Calculated properties

1. monoclinic HfO2 (P2_1/c), complex of a Si substitutional on Hf and a N substitutional on O (Si_Hf–N_O), charge 0, spin 1/2, on the O site with 4 Hf at a mean 2.20 Å, about C1 symmetry, nucleus: O with 3 Hf at 2.03 to 2.11 Å, 2.62 Å from the atom with the most spin: hybrid DFT (HSE06) (remark: this charge is never the stable one) ¹⁷O isotropic hyperfine coupling constant -3.18 MHz, oxygen-17 anisotropic hyperfine constant b, defined by A∥ = a + 2b -1.94 MHz, ¹⁷O C_Q -1.16 MHz, quadrupolar asymmetry parameter η_Q 0.71, ∫(ρ↑ − ρ↓) dV over the atom's Voronoi cell 0.009 electrons, net p-electron spin within the atom's projector augmented-wave sphere 0.008 electrons
2. amorphous WO3 slab with a surface OH density of 4.1 per nm², modeling the native oxide on tungsten, reaction O-H* + HfCl4 → O-HfCl3* + HCl, supercell area of 1.46 nm²: ωB97M-V//r²SCAN+rVV10 (remark: not checked against measurements; one patch of a glass that a learned potential made) E(adsorbed products) − E(separated reactants) -1.02 eV, reaction energy including product desorption, relative to the separated reactants -0.77 eV, energy required to desorb the gaseous product 0.25 eV
3. Ge-doped tetragonal ZrO2 (P42/nmc) with 6.25% of the cation sites substituted, -2% biaxial strain relative to the polar phase's (001) plane, lowest-energy orientation for this phase, one Zr30Ge2O64 SQS cell: DFT-PBEsol (remark: the same calculation in r2SCAN+rVV10 missed its lab check) average low-frequency dielectric constant at constant strain 36.3, out-of-plane static dielectric constant (constant strain, c axis in plane) 45.2, lowest principal clamped static permittivity ε^S 21.3, middle eigenvalue of the static dielectric tensor at fixed strain 42.3, greatest principal value of the static relative permittivity tensor at zero strain change 45.4
4. fluorinated α-Al2O3(0001), with 15.3 bridging F per nm², recoil ejection of AlF from the surface, kick along the outward normal to the group AlF as a whole with ligands that it shared with its neighbours, which has 3 Al-O, 2 Al-F and 1 F-Al bonds to the surface and whose Al lies 0.84 Å below the highest atom, 1.37 nm² cell at 0 K, one trajectory after a recoil of 7.416 eV: r²SCAN molecular dynamics (remark: may be off, as the trajectory didn't conserve energy well) potential energy change ΔV at 154.67 fs along the trajectory 5.32 eV
5. H-covered Si(001)-2×1, with one C atom just under the site, reaction H* + H* → H2(g) (recombinative desorption) at the two atoms of one dimer (Si-H and Si-H), surface supercell of 2.36 nm²: RPBE//r²SCAN+rVV10 (remark: not checked against measurements) ΔE_rxn (separated products) 1.85 eV, E_rxn, adsorbed final state, no desorption 1.89 eV, energy of desorption of the gaseous product -0.05 eV
6. electron-induced loss of a singly charged oxygen cation from gas-phase HOCO leaving neutral C(OH) and 2 free electrons, parent molecule: hydroxyformyl radical: B2GP-PLYP-D3(BJ)//ωB97X-D3(BJ) (remark: not checked against measurements) thermochemical threshold at 0 K 20.21 eV
7. Ca-Ti co-doped wurtzite GaN with 4.17% Ca and 4.17% Ti on the cation sites, fully relaxed, single Ga44Ca2Ti2N48 SQS: r²SCAN+rVV10 (remark: not checked against measurements) k_t^2 2.1 %
8. thermal ALD of PtSi on Si-terminated PtSi(011) (axes b < a < c) from Pt(CH3)3Cp, then SiHCl3, then H2, doses: 10 Pa for 2 s then 100 Pa for 10 s then 100 Pa for 10 s, with 5 s purges: a mean-field microkinetic model on optB88-vdW//rev-vdW-DF2 (worse than guessing on published processes) (remark: this model missed its lab check; the model has no sink for the precursor's carbon, so any that stays limits growth; saturation is unsure, as dense layers rebuild the surface; self-limited growth, off the film's composition) net GPC (Pt, 400 °C) 1.3 atoms/nm², net GPC (Si, 400 °C) 0.066 atoms/nm²
9. α-cristobalite SiO2(101) with 4.9 single silanols per nm², band of the symmetric Si-O stretch of O bonded to two Si (mixed with the symmetric Si-C stretch of CH3 bonded to Si; rock of CH3 bonded to Si; one mode per cell) at the reacting site after the step O-H* + SiMe2(NMe2)2 → O-SiMe2(NMe2)* + HNMe2, 1.6 nm² cell: rev-vdW-DF2 (remark: not checked against measurements; the product may have lower forms; less sure, as it couples to atoms that were held) I_IR per cell (E ⊥ surface) 1.7 km/mol
10. amorphous indium gallium oxide with an atomic In:Ga ratio of 3:1, In atom (neighbours O at 2.05, 2.10, 2.11, 2.11 and 2.22 Å; nearest metal In at 3.16 Å; 4.99 Å from the defect) at an O vacancy (charge +1; the missing O was bonded to 2 In and 2 Ga; nearest metals Ga at 1.8 Å, Ga at 2.2 Å, In at 2.5 Å, In at 2.6 Å and In at 3.6 Å): DFT (r2SCAN) (remark: a learned potential made the glass; it may ionize in a larger cell; this form is never the stable one in HSE06) s-projected atomic spin population (PAW sphere) 0.007 electrons, α minus β p-electron population in the atom's PAW sphere 0.002 electrons, n_d↑ − n_d↓ in the atom's PAW sphere 0.001 electrons
11. gaseous SnHF, name: fluorohydridotin: ωB97M-V without VV10//ωB97X-D3(BJ) (remark: not checked against measurements) mean static electronic polarizability ⟨α⟩ 6.35 Å3
12. the gas-phase reaction MoO2(acac)2 + H2 → MoO2H(acac) + Hacac, acac: acetylacetonato: r²SCAN-D4//PBE0-D3(BJ) (remark: not checked against measurements) heat of reaction at 298 K (ΔH, negative if exothermic) 124.5 kJ mol⁻¹
13. clean Ir(111) surface, Hf atom (bonded to 4 I, and to 4 Ir of the surface) of intact adsorbed HfI4, coverage 0.98 × 10¹⁴ cm⁻²: RPBE ΔSCF on r²SCAN+rVV10 geometries (remark: its lab check passed, but had no case like this; partly dissociated, with a bond stretched by over 18%; its calibration, in a metal, may not carry over; at best metastable, as a reacted form is lower; less sure for a transition metal in a compound) Fermi-referenced Hf 4f7/2 XPS binding energy calibrated to a single measured peak 15.36 eV
14. amorphous indium zinc oxide with an atomic In:Zn ratio of 5:1, O atom (bonded to 3 In at 2.06 to 2.18 Å) (the higher in coupling of 2 such), defect-free, melt-quenched sample 2: HSE06 on r²SCAN geometries (remark: such values missed their lab check; a learned potential made the glass) ¹⁷O quadrupolar coupling constant C_Q 5.17 MHz
15. gaseous AuO, name: gold monoxide: ωB97M-V//ωB97X-D3(BJ) (remark: not checked against measurements; unsure, as CCSD(T) disagrees) EA_v 2.03 eV, vertical photodetachment energy of the anion 2.06 eV
16. scission of surface-bound CH2NH into surface-bound CH2 and NH on Ni(111): rev-vdW-DF2 (remark: this method missed its lab check) energy barrier for the surface reaction from the adsorbed initial state 0.79 eV, apparent activation energy relative to the gas-phase reactant -0.56 eV